DFT results

With ωB97X-D3(BJ), we obtain for gaseous Ni(CO)3(OH2)⁻ (doublet, in loosely held pieces, anion of: aquatricarbonylnickel) a stockholder (Hirshfeld) charge on Ni of -0.20 e and a Hirshfeld atomic spin population of nickel of 0.10.
Calculations on a lone tin (Sn) atom on free-standing monolayer h-BN with a six-atom vacancy cluster forming one ring with rev-vdW-DF2 on r²SCAN+rVV10 geometries (remark: the same calculation in r2SCAN+rVV10 missed its lab check) yield an E_bind at the most favourable binding site, free-atom reference, positive when bound of 5.62 eV, an ETS (through-sheet penetration, free atom = 0) of -5.59 eV, a lowest-energy-site energy with respect to an adatom on the pristine monolayer of -5.11 eV and an energy at the top of the pass-through path measured from the adatom state on the pristine monolayer of -5.07 eV.
With vdW-DF2, we obtain for EtOH adsorbed on bare Cu(111) (coverage 1.14 per nm², intact) (remark: the same calculation in r2SCAN+rVV10 missed its lab check) an adsorption energy E_ads (negative = exothermic) of -0.38 eV.
With harmonic transition-state theory on rev-vdW-DF2, we obtain for scission of CH₂N* into CH₂* and N* on the (100) face of the δ phase of Ni₂Si terminated by Ni (axes b < a < c) (remark: this method missed its lab check on barriers) a lg(k_fwd/s⁻¹) at 200 °C of -2.0, a lg(k_fwd/s⁻¹) at 300 °C of 0.5, a lg(k_fwd/s⁻¹) at 400 °C of 2.2 and a base-10 logarithm of the per-site reverse rate constant in s⁻¹ at 300 °C and unit coverages of 5.1.
Calculations on the reaction Si(nPr)(OMe)3 → Si(nPr)(OMe)2* + OMe* (Si(nPr)(OMe)3 = trimethoxy(propyl)silane) on Cu₂O(100) with 5.6×10¹⁴ cm⁻² bridging OH (copper native oxide model) (A = 1.43 nm², P = 10 Pa) with transition-state theory on r²SCAN+rVV10 (remark: this method missed its lab check on sticking probabilities; a lower path may exist; with estimated vibrations) yield a log₁₀ of the Arrhenius prefactor for the surface reaction starting from the adsorbed state, in s⁻¹, at 250 °C of 10.7 and a log k (base 10, k in s⁻¹) for the surface reaction from the adsorbed state at 250 °C of 0.8.
Calculations on an O atom (bonded to 1 Ga and 2 Zn; 2.92 Å from the defect) at interstitial H (charge -1; as H on metal; nearest metals Zn at 1.6 Å, In at 1.8 Å, Zn at 3.0 Å, Ga at 3.2 Å and In at 3.3 Å) in InGaZnO₄ (amorphous, quench rate = 270 K/ps) with r²SCAN (remark: not checked against measurements; a learned potential made the glass; usually not the lowest form at this charge; includes a lasting rearrangement of the glass; without the cell's charged background, about 0.2 eV higher per unit of positive charge; with the core hole its sign may differ) yield an O 1s XPS binding energy shift (initial-state approximation) referenced to the mean of all O sites in the defect-free film of -0.80 eV and an O 1s binding energy shift without final-state effects, relative to the same atom in the absence of the defect of -0.27 eV.
With r²SCAN, we obtain for Ta–Si vacancy pair in ditantalum silicide (Ta₂Si) (#140) (remark: this method missed its lab check on diffusion in compounds) a migration barrier perpendicular to the c axis of 1.55 eV, an activation energy for diffusion in the basal plane (formation + migration), stoichiometric crystal at 300 °C of 6.81 eV, an activation energy for migration along [001] of 0.71 eV and an activation enthalpy for diffusion parallel to c, ΔHf + ΔHm, at stoichiometry and 300 °C of 5.97 eV.
With r²SCAN+rVV10, we obtain for (Lu, Ta)-codoped t-ZrO₂ (P42/nmc) with dopants on 12.5% and 12.5% of cation sites, respectively (fully relaxed, single Zr₂₄Lu₄Ta₄O₆₄ SQS) (remark: not checked against measurements) a smallest pseudocubic lattice constant of 5.091 angstrom, an intermediate-length cell edge in the pseudocubic setting of 5.108 angstrom and a longest pseudocubic lattice constant of 5.187 angstrom.
With r²SCAN+rVV10, we obtain for the reaction SiF4(g) → SiF3* + F* (dissociative adsorption; SiF3 goes to the C atom and F to the Si atom) at two bonded surface atoms (bare Si and bare C) on otherwise H-covered 4H-SiC(112̄0) (1.07 nm² surface cell) a Si-C bond length of the newly formed bond in the product of 1.87 angstrom and a F-Si bond length of the newly formed bond in the product of 1.61 angstrom.
With HSE06 on r²SCAN geometries, we obtain for an O atom (bonded to 2 In and 3 Zn at 2.04 to 2.43 Å) in amorphous mixed oxide of indium, gallium and zinc in the atomic proportions 5:1:6 (pristine structure from quench run 4) (remark: such values missed their lab check; a learned potential made the glass) a ¹⁷O quadrupolar coupling constant C_Q of 1.53 MHz.
Calculations on the etch step (*Si)SiCl3 → *SiCl + SiCl2(g) (SiCl2 leaving; once the site has reacted with 2 Cl2) on Si₀.₅Ge₀.₅(100) (2×1) reconstruction with one Cl on each atom of the dimers (1.22 nm² surface cell) with ωB97M-V//r²SCAN+rVV10 (remark: not checked against measurements; includes the strain of a crowded layer; one random arrangement of the alloy) yield a reaction energy with products at infinite separation, best site found of 0.68 eV and a ΔEr for forming the adsorbed products, before they desorb of 0.48 eV.
Calculations on the Al self-interstitial (Alᵢ) in Al₃Li (#221) (Al-Al split interstitial at an Al site, axis close to ⟨001⟩) with RPBE + dilute-defect thermodynamics (remark: not checked against measurements) yield an Arrhenius formation energy at 300 °C at exact stoichiometry of 2.26 eV, an Arrhenius formation energy at 300 °C in Al-rich material (0.2 at.% excess Al) of 2.24 eV and an Arrhenius formation energy at 300 °C in Li-rich material (0.2 at.% excess Li) of 2.27 eV.